## pyrite-type PtP2 [Pa-3]
DFT (r2SCAN) results
volumetric mass density: 9.10 g/cm3
signed distance to the hull of all other phases (positive above): -352 meV/atom
cohesive energy: 4.94 eV atom⁻¹
experiment: density 9.01 g/cm³ (298 K)

## InSn3 [Pm-3m, No. 221]
r2SCAN+rVV10 results
formation energy per atom: 0.14 eV atom⁻¹

## TiRuSi [Pnma, No. 62]
time-dependent r2SCAN results
energy loss at the strongest EEL peak by time-dependent density functional theory: 21.7 eV

## Li6CuV2O6F3 [P-1]
r2SCAN+U results
volumetric mass density: 3.84 g/cm3
signed distance to the hull of all other phases (positive above): 91 meV/atom

## Sr3Hg3Sb4 [P21/m, No. 11]
DFT (r2SCAN) results
formation energy per atom: -0.71 eV atom⁻¹

## BiReO4 (041) [Cmcm, No. 63]
DFT (r2SCAN) results
surface energy γ: 1.05 J m-2

## ordered Ta0.5Nb0.5OI2 [P1, No. 1]
r2SCAN+rVV10 results
average volume per atom: 26.9 Å³ per atom

## ScTiRu2 (210) [P4/mmm, No. 123]
DFT-PBEsol results
surface energy γ: 2.65 J m-2

## RbBa2TiO4F [I4/mcm, No. 140]
DFT (r2SCAN) results
remark: without LO-TO splitting
highest-frequency Γ mode without LO–TO splitting: 751 1/cm

## SmNiC2 [Amm2], (100) surface, no spin
DFT (r2SCAN) results
vacuum work function: 2.67 eV

## AlCrP2O2N4 [Pmc21]
DFT (r2SCAN) results
formation energy per atom: -1.38 eV atom⁻¹

## Mg2NiIrO6 [P21/c]
DFT (r2SCAN) results
formation energy per atom: -1.70 eV atom⁻¹

## Ag2MgSnTe4 [I-4, No. 82]
hybrid DFT (HSE06) results
theoretical direct band gap: 1.06 eV

## SrPb2CdO6 [R3, No. 146]
DFT (r2SCAN) results
shear modulus of elasticity: 39 GPa
elastic modulus (E): 105 GPa

## SrGa2As2 [P63/mmc], (10-10) surface
DFT (r2SCAN) results
surface energy γ: 0.68 J m-2

## Zr3O2 [R-3c]
DFT (r2SCAN) results
magnetization M: 0.00 μB per atom

## PbSnGe2Te4 [R3m]
hybrid DFT (HSE06) results
average volume per atom: 30.6 Å³ per atom

## CdGa3SiP5 [C2221, No. 20]
DFT (r2SCAN) results
shear modulus of elasticity: 51 GPa
elastic modulus (E): 128 GPa

## Ga3GeSbAs2 (172) [Pmn21, No. 31]
r2SCAN+rVV10 results
surface energy γ: 0.83 J m-2

## Mg2ScS3 [P-3m1, No. 164]
r2SCAN+rVV10 results
shear modulus of elasticity: 57 GPa
elastic modulus (E): 141 GPa

## Mg3Al2C2S2 [P-3m1]
r2SCAN+rVV10 results
bulk elastic modulus: 112 GPa

## VS2 [I-4m2, No. 119]
DFT (r2SCAN) results
formation energy per atom: -0.99 eV atom⁻¹

## rhombohedral GeTe
r2SCAN+rVV10 results
volumetric mass density: 6.12 g/cm3
signed distance to the hull of all other phases (positive above): 24 meV/atom
cohesive energy: 3.33 eV atom⁻¹
experiment: density 6.2 g/cm³, cohesive energy 589 kJ/mol (heats of formation)

## TlBa2PbO6 [C2/m, No. 12]
r2SCAN+rVV10 results
volumetric mass density: 8.30 g/cm3
cohesive energy: 4.47 eV atom⁻¹
DOS at EF: 0.295 per eV per atom

## Sr2ZrGeO6 [Fm-3m]
PBE0 results
average volume per atom: 12.4 Å³ per atom

## rutile IrO2
hybrid DFT (HSE06) results
largest atom-resolved magnetic moment: 0.44 μ_B
magnetization: 0.36 T

## gamma′-Fe3PdN (111)
DFT (r2SCAN) results
vacuum work function: 5.18 eV

## Ca2Ta2O7 [Imma], (011) surface
DFT (r2SCAN) results
surface energy γ: 1.42 J m-2

## Ba4CoOs2O12 [R-3m, No. 166]
DFT (r2SCAN) results
remark: the magnetic order is undecided
magnetization M: 0.00 μB per atom

## OF2 [Aea2, No. 41]
r2SCANh results
formation energy per atom: 0.04 eV atom⁻¹

## HgSe7 [P3121, No. 152]
r2SCAN+rVV10 results
signed distance to the hull of all other phases (positive above): 16 meV/atom

## Rb3Cd7TlIn3Sb13 [Cm, No. 8], temperature: 300
r2SCAN+rVV10 results
r2SCAN BTE lattice thermal conductivity along c at 300 K: 0.34 W m⁻¹ K⁻¹